Computed values

DFT (PBEsol) predicts that GeTe (space group R3m) (polar rhombohedral structure, in compression along [10-10], other stresses relaxed) (remark: past the first instability in r2SCAN) has a true stress in compression at 20% strain of 7.77 GPa, a true stress in compression at 21.5% strain of 7.95 GPa, a true stress in compression at 22% strain of 8.05 GPa, a true stress in compression at 23% strain of 7.74 GPa and a true stress in compression at 24% strain of 4.60 GPa. PBE0-D3(BJ) on r²SCAN+rVV10 geometries gives the reaction Si-H + NH3 → Si-NH2 + H2 of one molecule with one Si-H bond in Si$_{52}$N$_{56}$H$_{16}$ supercell representing Si-rich amorphous SiN:H with 13 at% H (at one 1.48 Å bond picked as typical, with the attacked Si bonded to H at 1.48, N at 1.75, N at 1.76 and Si at 2.25 Å, and the leaving H to 1 Si) (remark: the same calculation in r2SCAN+rVV10 missed its lab check on reaction energies; the glass is a bond-switching model) a ΔE$_{r}$ (free gas + empty glass → reacted glass + free gaseous byproduct, < 0 if favorable) of -0.22 eV. BEEF-vdW on rev-vdW-DF2 geometries gives an ordered monolayer of the thiol C10H5F17S (R-SH → RS* + ½ H2, R = 1H,1H,2H,2H-perfluorodecyl) on bare Pt(111) surface (remark: not checked against measurements; a small difference, which magnifies errors) a differential reaction energy per molecule from 2.50 to 3.00 molecules/nm² (negative = favorable) of -0.7 eV and a differential reaction energy per molecule from 3.00 to 3.75 molecules/nm² (negative = favorable) of -2.4 eV. DFT (r2SCAN) predicts that an O atom (bonded to 3 Ga; 2.90 Å from the defect) at an O vacancy holding one H (charge +1; as H on metal; the missing O was bonded to 1 In and 2 Ga; nearest metals Ga at 1.6 Å, Ga at 2.0 Å, In at 2.5 Å, Ga at 3.3 Å and Ga at 3.6 Å) in amorphous In-Ga-O with In:Ga = 1:5 (remark: such values missed their lab check; a learned potential made the glass) has a ¹⁷O QCC (C_Q) of 5.80 MHz and a quadrupolar asymmetry of 0.16. optB86b-vdW gives a bilayer of PtSSe (Se-Pt-S from the bottom) on PtSSe (S-Pt-Se from the bottom) sliding from AbC AcB to AbC BaC stacking (stacking listed bottom to top, anions in uppercase) (remark: not checked against measurements; sensitive to the choice of valence shells) a binding energy between the layers of 22.97 meV/Å², a sliding barrier ΔE of 24.51 meV per unit cell, an energy barrier per unit area for interlayer sliding of 2.154 meV/Å² and a τ$_{max}$ for interlayer sliding of 526 MPa. r²SCAN+rVV10 with PBEsol's Born charges and ε∞ gives rutile TiO2 with 3 Sb for Ti and 1 Li for Ti in 16 formula units (lowest arrangement found, stress-free, space group C2, the ideal rutile cell's axes a ≤ b, single domain at 0 K and fixed strain) (remark: this method missed its lab check; the rutile cell can't hold a distortion that may lower it; functionals disagree over twofold along one direction; undoped rutile TiO2 comes out much too soft) an average total (electronic + ionic) dielectric constant of 108, a static ε$_{r}$ (E ∥ a) of 107, a static relative permittivity along the b axis of 128 and a static permittivity ε$_{c}$ of 88.0. r²SCAN ΔSCF predicts that the complex formed by a zinc vacancy defect and a sulfur vacancy defect (VZn–VS) in zincblende ZnS (space group F$\bar{4}$3m) (charge 0, atom: Zn with 4 S at 2.27 to 2.38 Å, 3.7 Å from the defect) (remark: such values missed their lab check, which had only other elements) has a binding-energy shift of the Zn 2p photoemission peak from its position in the defect-free material of -0.39 eV, a Zn 2p initial-state CLS vs. defect-free bulk of -0.40 eV and a screening contribution to the Zn 2p binding-energy shift with respect to the pristine crystal of 0.01 eV. optB88-vdW on rev-vdW-DF2 geometries gives an ordered monolayer of the carboxylic acid C11H5F17O2 (R-COOH → RCOO* + H*, R = 1H,1H,2H,2H-perfluorodecyl, H* on a surface anion) on bare tetragonal SrTiO3(001), TiO2-ended (2.2 × 10¹⁴ molecules/cm², 2 per cell) (remark: not checked against measurements) an energy change per molecule on reaction of the gas with the uncoated surface (negative if energy is released) of -3.25 eV. DD-PBE0 on HSE06 geometries gives cobalt on the titanium site (CoTi) in rutile (TiO$_{2}$) (q = 0, S = 1/2, approximately C1 symmetry) (remark: a lower, rearranged state exists) a spin population summed over all Co atoms of 0.88 electrons, a spin population summed over all O atoms of 0.14 electrons and a spin population summed over all Ti atoms of -0.02 electrons. r²SCAN+rVV10 gives the reaction P-O + H2S → P-SH + H-O of one molecule with one P-O bond in phosphosilicate glass with one P to eight Si (modelled as Si32P4O74) (at one 1.55 Å bond picked as typical, with the attacked P bonded to 4 O, and the leaving O to 1 P and 1 Si at an angle of 152° to the bond, in the product) (remark: the glass is a bond-switching model) a QTAIM charge of the attacked P center of 3.31 e, a QTAIM charge of the leaving O atom of -1.49 e, a Bader charge of the sulfur from the molecule of -0.60 e and a Bader effective charge of the H atom that undergoes transfer of 0.68 e. DFT (r2SCAN) gives a free-standing (111) nanofilm (thickness 3.07 nm) of Al$_{3}$Sc (space group Pm$\bar{3}$m) (13 layers of atoms, upper face decorated with ordered oxygen adatoms (3.5 nm⁻²), J ∥ [1$\bar{2}$1], T = 300 K) (remark: not checked against measurements) a ballistic conductance per unit width of 14.2 G₀/nm, a ballistic conductance per unit area of 0.359 ×10¹⁵ S/m², a (G$_{bal}$/A)/(G$_{bal}$/A)_bulk of 0.639, an electrical conductivity normalized to the bulk value for the same constant relaxation time of 0.424 and a ballistic conductance normalized to the clean-film value in the same crystallographic direction of 0.982. DD-r²SCAN gives Al on Si's site next to Ga on Si's site in diamond cubic Si (space group Fd-3m) (net spin 0 μB at charge 0 and 1 μB at charge -1) a ΔQ in the one-dimensional configuration coordinate diagram (0/-1) of 1.80 amu^½ Å and a largest shift in atomic position between the relaxed 0 and -1 charge states of 0.18 Å. rev-vdW-DF2 predicts that an ordered monolayer of the amine C4H11N (R-NH2 → RNH2*, R = butyl) on bare Cu(110) surface (5.58 × 10¹⁴ molecules/cm², 1 per cell) has a n(gauche) for the tail bonds of 0 per cell, a mean number of adsorbate–substrate bonds of 1 per molecule and a N_ads–Cu_surf bond distance of 2.11 Å. r²SCAN on HSE06 geometries gives cobalt on the boron site (CoB) in c-BN (charge -1, spin 3/2, about Td symmetry, nucleus: Co with 4 N at 1.82 Å, part of the defect and with the most spin) (remark: transition-metal guests' couplings missed their lab check; the orbital term is left out, and may be large; in a test radical the isotropic part was over 25% off the all-electron value) an isotropic HFC a$_{iso}$ for cobalt-59 of -75.6 MHz and a ⁵⁹Co anisotropic HFCC T (A$_{∥}$ = a$_{iso}$ + 2T) of 0.00 MHz. HSE06 + one-dimensional multiphonon theory gives the complex formed by a hydrogen interstitial defect and an oxygen vacancy defect (H$_\text{i}$–Vac$_\text{O}$) in HfZrO$_{4}$ (space group Pc) (1Hf+2Zr-coordinated O site (mean 2.11 Å), net spin polarization 1 μB in the -2 charge state and 0 μB in the -3 charge state) (remark: such values missed their lab check badly, and real capture can be far faster) a direct multiphonon electron capture cross-section at 300 K, charge state -2 of 1.8e-20 cm², a direct multiphonon electron capture cross-section at 150 K, charge state -2 of 1e-22 cm², a direct multiphonon electron capture cross-section at 450 K, charge state -2 of 1.8e-19 cm², a C$_{n}$ (300 K, direct multiphonon capture, defect charge q = -2 before capture) of 1.6e-13 cm³/s and an E$_{σ}$ for electron capture near 300 K, initial charge state q = -2 of 0.17 eV. hybrid DFT (HSE06) gives Br on P's site in zinc-blende GaP (space group F-43m) a most positive thermodynamically stable charge state of 2 e and a lowest value of q among the stable charge states of 0.00 e. hybrid DFT (HSE06) predicts that Mg on Hf's site next to Sc on Hf's site in monoclinic HfO2 (space group P21/c) (charge 0, spin 1/2, about C1 symmetry, nucleus: Sc with 7 O at 2.10 to 2.28 Å, part of the defect, 2.28 Å from the atom with the most spin) (remark: not checked against measurements) has a nuclear quadrupole coupling constant of ⁴⁵Sc of -18.0 MHz and a η$_{EFG}$ of 0.20. DD-RSH-CAM gives Nb on Al's site in GaAl7N8 (space group Cm) (an ordered alloy, on the 4b site with 4 N neighbours at a mean 1.89 Å) a Nb–N nearest-neighbour bond length for charge +2 of 1.92 Å, a distance of the Nb atom from the lattice site, charge +2 of 0.05 Å, a Nb–N nearest-neighbour bond length for charge +1 of 1.97 Å, a distance of the Nb atom from the lattice site, charge +1 of 0.14 Å, a Nb–N nearest-neighbour bond length for charge 0 of 2.04 Å and a distance of the Nb atom from the lattice site, charge 0 of 0.23 Å. PBEsol on HSE06 geometries gives the complex formed by a silicon antisite on the carbon site and arsenic on the silicon site (SiC–AsSi) in 4H-SiC (4H polytype, charge 0, spin 1/2, on the hexagonal site of C and the quasi-cubic site of Si, about Cs symmetry, nucleus: C with 3 Si at 1.87 Å and 1 As at 1.98 Å, 1.98 Å from the atom with the most spin) (remark: this charge is never the stable one) a ¹³C Fermi contact term a of 72.6 MHz, a dipolar ¹³C hyperfine coupling constant T (A∥ = a$_{iso}$ + 2T) of 8.09 MHz and a site spin magnetisation (Voronoi-cell integration) of 0.099 electrons. B2GP-PLYP-D3(BJ)//ωB97X-D3(BJ) gives the gas-phase dissociation BMe2(dmae) → BMe2 + dmae (dmae: 2-dimethylaminoethoxo) (remark: not checked against measurements) a ΔE$_{diss}$(0 K) of 5.95 eV. r²SCAN-D4/SMD//B3LYP-D4 with no outer waters predicts that the aqueous conversion of [Sc(C6H5O7)(OH)(H2O)3]⁻ (distorted capped trigonal prismatic, singlet, ligand bound by 1 alcohol OH and 2 carboxyl O, protonated at coordinated alcohol O) to [Sc(C6H5O7)(OH)(H2O)2]⁻ (octahedral, singlet, ligand bound by 1 alcohol OH and 2 carboxyl O, protonated at coordinated alcohol O) (balanced by liquid water; ligand, in any protonation state: citrate) (remark: not checked against measurements) has a change in standard Gibbs free energy at 25 °C of -9.8 kJ/mol. r²SCAN+rVV10 predicts that initially clean Nb(110) after adsorption of 13.0 Br atoms per nm² (surface unit cell of 0.92 nm²) (remark: a rebuilt layer, which a real surface needn't reach; from a provisional projection) has a mean ICOHP for Br-Nb pairs where the added Br binds to 3 Nb of -2.18 eV and an ICOBI_avg (Br–Nb) for added Br with 3 Br–Nb bonds of 0.35. a mean-field microkinetic model on r²SCAN+rVV10//rev-vdW-DF2 (worse than guessing on published processes) predicts that thermal ALD of Mo2N on Mo/N-terminated β-Mo2N(001) from MoF6, then (CH3)2NNH2 (doses: 10 Pa for 2 s then 100 Pa for 10 s, with 5 s purges) (remark: this model missed its lab check; the model lacks some of a nitride's states, so a lack of growth may be false; no growth of Mo2N, with solid MoF3 favoured; that may be false, as this functional puts deposition too far uphill) has a net Mo GPC at 400 °C of 0.00 atoms/nm² and a net N GPC at 400 °C of 0.00 atoms/nm². DFT (r2SCAN) predicts that interstitial Ir in amorphous AlN (q = +2 e, Fermi level in mid-gap, arithmetic mean over the global-minimum sites of the cells) (remark: not checked against measurements; a learned potential made the glass; charge or spin leaves the guest in some cells) has a solution energy with bulk iridium as the reference state of 4.10 eV and a formation energy with μ_Ir set to the energy of an isolated Ir atom of -3.00 eV. RPBE//r²SCAN+rVV10 predicts that the reaction B(C2H5)3(g) → B(C2H5)2* + C2H5* (dissociative adsorption; B(C2H5)2 goes to the Al adatom and C2H5 to the Al rest atom) at an adatom and the nearest rest atom (bare Al and bare Al) on clean AlN(0001)-(2×2) surface with Al adatoms (1.00 nm² surface cell) (remark: r2SCAN+rVV10 missed its lab check on barriers) has a ΔE‡ relative to the adsorbed reactants of 0.72 eV, a relative energy of the TS (separated reactants = 0) of 0.99 eV, an E$_{a}$,rev of 0.49 eV and an effective barrier (largest climb from any state to a later one along the reaction path) of 0.99 eV. LAK on r²SCAN geometries predicts that an O atom (bonded to 3 Ga; 2.89 Å from the defect) at an O vacancy holding two H (charge +2; as one H on metal and a hydroxyl; the missing O was bonded to 3 Ga; nearest metals Ga at 2.0 Å, Ga at 2.1 Å, Ga at 2.3 Å, Ga at 2.8 Å and Ga at 3.1 Å) in amorphous In-Ga-O with In:Ga = 1:2 (remark: such values missed their lab check; a learned potential made the glass) has a ¹⁷O QCC (C_Q) of 5.41 MHz. LAK on r²SCAN geometries predicts that an O atom (bonded to 1 In and 2 Ga; 3.65 Å from the defect) at an O vacancy (charge 0; the missing O was bonded to 1 In and 2 Zn; nearest metals Zn at 1.7 Å, Zn at 1.8 Å, In at 1.8 Å, In at 3.2 Å and Ga at 3.5 Å) in amorphous multicomponent oxide with In, Ga and Zn cations in a mole ratio of 3:1:2 (remark: such values missed their lab check; a learned potential made the glass) has a ¹⁷O QCC (C_Q) of 4.34 MHz. DD-PBE0 on HSE06 geometries gives manganese on the silicon site (MnSi) in zincblende SiGe (space group F$\bar{4}$3m) (an ordered alloy, charge -1, spin 2, about Cs symmetry, nucleus: Si with 4 Ge at 2.39 to 2.41 Å, 3.94 Å from the atom with the most spin, mean of 2 alike) (remark: may be spin-contaminated; the isotropic part lacks core polarization) a Si-29 contact hyperfine constant of -4.58 MHz and an anisotropic HF interaction constant b for ²⁹Si (defined by A∥ = a + 2b) of 0.19 MHz. HSE06 on r²SCAN geometries predicts that an O atom (bonded to 2 Ga and 1 Zn; 3.54 Å from the defect) at interstitial H (charge -1; as a hydroxyl; nearest metals Zn at 2.4 Å, Zn at 2.4 Å, Zn at 2.7 Å, Zn at 2.9 Å and Ga at 3.3 Å) in amorphous Ga-Zn-O with Ga:Zn = 1:2 (remark: such values missed their lab check; a learned potential made the glass; metals trap two of the electrons, and in HSE06 such forms are almost never as stable as charge +1; includes a lasting rearrangement of the glass) has a ¹⁷O QCC (C_Q) of 5.74 MHz. r²SCAN with a full core hole gives an O atom (neighbours Ga at 1.86 Å (which has 5 O), Ga at 1.92 Å (6 O), Ga at 1.95 Å (5 O)) in amorphous Ga2O3 (defect-free, quenched sample 7, 1 eV broadening, energy scale calibrated to ZnO's measured peak) (remark: not checked against measurements; a learned potential made the glass) a maximum cross-section σ$_{max}$ of the 1st of 3 O K-edge absorption peaks of 1.02 Mb, an O K-edge absorption cross section at the 2nd of 3 peaks of 0.83 Mb and a σ$_{peak}$ (O K-edge XAS, peak 3 of 3) of 0.81 Mb. rev-vdW-DF2 predicts that the band of the antisymmetric C-H stretch of CH3 bonded to N (the higher in wavenumber of 2 such; one mode per cell) at the reacting site after the step SiMe3(NMe2) → SiMe3* + NMe2* on bare ($\bar{1}$11) surface of monoclinic ZrO$_{2}$ (1.3 nm² supercell) (remark: the product may have lower forms) has an average interatomic distance in the bonds that stretch of 1.103 Å. DD-RSH-CAM predicts that a nickel interstitial defect (Ni$_\text{i}$) in MgZnO$_{2}$ (space group Pmc2$_{1}$) (ordered alloy) (remark: a lower state may be missing; less sure for a partly filled d or f shell; the host's gap may be too wide; this method missed its lab check) has a double donor level (1+/2+) above E$_{v}$ of 5.10 eV, a double donor level (1+/2+) below E$_{c}$ of 0.64 eV, a donor level (0/1+) above E$_{v}$ of 5.48 eV and a donor ionization energy (0/1+) of 0.25 eV.